Simulation summary

Calculations on Te on P's site next to a vacancy of P in zinc-blende GaP (space group F-43m) (charge +1, spin 1/2, about C1 symmetry, nucleus: P with 4 Ga at 2.33 to 2.37 Å, 2.37 Å from the atom with the most spin) with r2SCAN on HSE06 geometries (remark: this charge is never the stable one; the isotropic part lacks core polarization) yield an isotropic ³¹P hyperfine coupling constant of 115 MHz and an axial hyperfine parameter b of phosphorus-31 (with A∥ = a + 2b) of 18.4 MHz.